Simulation summary

PBEsol run on Ti3V2CN4 in R3m finished: density of states N(E) averaged over approximately E_F ± 0.2 eV = 0.488 states/eV per atom
PBEsol run on CdGeAs4P2 in P-6m2, pressurized to 3 GPa finished: density of states N(E) averaged over approximately E_F ± 0.2 eV = 0.317 states/eV per atom
r2SCAN+D3(BJ) run on AgAuCuBi in P3m1 finished: density of states N(E) averaged over approximately E_F ± 0.2 eV = 0.347 states/eV per atom
PBEsol run on MoP in Fm-3m finished: density of states N(E) averaged over approximately E_F ± 0.2 eV = 1.220 states/eV per atom, energy relative to the WC-type phase = 692.1 meV atom⁻¹
PBEsol run on AgCuAl in P3m1, +4.5% shear strain between [1-100] and [11-20] (remark: doubtful: the k-mesh, or the interpolation on it, may be too coarse) finished: density of states N(E) averaged over approximately E_F ± 0.2 eV = 0.293 states/eV per atom
r2SCAN run on NiZnInSn in P3m1 finished: density of states N(E) averaged over approximately E_F ± 0.2 eV = 0.434 states/eV per atom, average Fermi velocity = 8.152 10⁵ m/s
PBE run on Ca2HgSb in Fm-3m, biaxial ε_∥ = +1%, (111) plane finished: density of states N(E) averaged over approximately E_F ± 0.2 eV = 0.764 states/eV per atom, average Fermi velocity = 5.557 10⁵ m/s
PBE run on fluorite-type LuH2 in Fm-3m finished: density of states N(E) averaged over approximately E_F ± 0.2 eV = 0.191 states/eV per atom, average Fermi velocity = 7.218 10⁵ m/s